Computed values

Calculations on GaAlTeS2 (Cmc21) with HSE06+D3(BJ) yield a CBM effective mass of 0.48 m0.
Calculations on InPO4 (I41/amd, tetragonal) with MS2 yield a CBM effective mass of 0.35 m0.
With r2SCAN-L, we obtain for CaPdTe (F-43m, cubic) a CBM effective mass of 0.06 m0.
Calculations on Ca3NF3 (Pm-3m, cubic) with r2SCAN yield a CBM effective mass of 0.49 m0.
With PBEsol, we obtain for Cs2RbKCl3F (Pm, monoclinic) a CBM effective mass of 0.44 m0.
Calculations on Ba2Y2O5 (Ima2, orthorhombic) with PBEsol yield a CBM effective mass of 0.50 m0.
Calculations on CaMg7SeSTe6 (Pm, monoclinic) with r2SCAN yield a CBM effective mass of 0.23 m0.
With r2SCAN+SOC, we obtain for MgLi2SnSe3Te (Cm, monoclinic) a CBM effective mass of 0.26 m0.
Calculations on Li2Al2SSe3 (C2, monoclinic) with rVV10+U yield a CBM effective mass of 0.28 m0.
With SOGGA, we obtain for KLiZnTe2 (I-4m2, tetragonal) a CBM effective mass of 0.16 m0.
With r2SCAN, we obtain for CsAgS (P4/nmm, tetragonal) a CBM effective mass of 0.26 m0.
Calculations on K2PdS2 (Cmc21) with r2SCAN yield a CBM effective mass of 0.80 m0.